Simulation summary

cubic Ag (space group Fm-3m, #225), Al in solid solution by optB86b-vdW on r2SCAN geometries (remark: the same calculation in r2SCAN missed its lab check on differences between solutes) -> equilibrium E_a for diffusion via vacancies, from the ground-state site 1.45 eV
cubic W (space group Pm-3n, #223), Hf in solid solution by RPBE on r2SCAN geometries (remark: the same calculation in r2SCAN missed its lab check on differences between solutes) -> equilibrium E_a for diffusion via vacancies, from the ground-state site 6.43 eV
Hf (space group P63/mmc), dissolved Ag by optB86b-vdW on r2SCAN geometries (remark: the same calculation in r2SCAN missed its lab check on differences between solutes) -> equilibrium E_a for diffusion via vacancies, from the ground-state site 3.12 eV